Computed values

harmonic transition-state theory on optB88-vdW//rev-vdW-DF2 gives the reaction CO* → C* + O* on Co(0001) (remark: the same calculation in rev-vdW-DF2 missed its lab check on barriers) a log10 of the forward rate constant in s⁻¹ at 200 °C of -12.1, a log10 of the forward rate constant in s⁻¹ at 300 °C of -7.9, a log10 of the forward rate constant in s⁻¹ at 400 °C of -5.0, a log10(k_rev/s⁻¹) at 300 °C, per site at unit coverages of -1.9 and a log10 of the reactive sticking coefficient at 300 °C of -9.0.

harmonic transition-state theory on optB88-vdW//rev-vdW-DF2 predicts that the decomposition of chemisorbed or physisorbed CHCHN to surface-bound CCHN and H on Al/Ni-terminated NiAl(110) (remark: the same calculation in rev-vdW-DF2 missed its lab check on barriers) has a log10 of the forward rate constant in s⁻¹ at 200 °C of 3.1, a log10 of the forward rate constant in s⁻¹ at 300 °C of 4.9, a log10 of the forward rate constant in s⁻¹ at 400 °C of 6.1 and a log10(k_rev/s⁻¹) at 300 °C, per site at unit coverages of 8.5.

harmonic transition-state theory on optB88-vdW//rev-vdW-DF2 gives the reaction MoH2(EtCp)2* + O* → MoH2(cyclo[C(CH2CH2)CHCHCHCH])(EtCp)* + OH* on Mo(110) (remark: the same calculation in rev-vdW-DF2 missed its lab check on barriers) a log10 of the forward rate coefficient in s⁻¹ per surface site at 200 °C, for unit coverages of the reactants of -10.5, a log10 of the forward rate coefficient in s⁻¹ per surface site at 300 °C, for unit coverages of the reactants of -6.5, a log10 of the forward rate coefficient in s⁻¹ per surface site at 400 °C, for unit coverages of the reactants of -3.6 and a log10(k_rev/s⁻¹) at 300 °C, per site at unit coverages of -0.1.

harmonic transition-state theory on rev-vdW-DF2 gives the reaction Cu(dmap)* + O* → Cu(CH3N(CH3)CH2C(CH3)O)* + OH* on Cu(111) (dmap: 1-dimethylamino-2-propoxide) (remark: this method missed its lab check on barriers) a log10 of the forward rate coefficient in s⁻¹ per surface site at 200 °C, for unit coverages of the reactants of 4.2, a log10 of the forward rate coefficient in s⁻¹ per surface site at 300 °C, for unit coverages of the reactants of 5.8, a log10 of the forward rate coefficient in s⁻¹ per surface site at 400 °C, for unit coverages of the reactants of 7.0 and a log10(k_rev/s⁻¹) at 300 °C, per site at unit coverages of 1.6.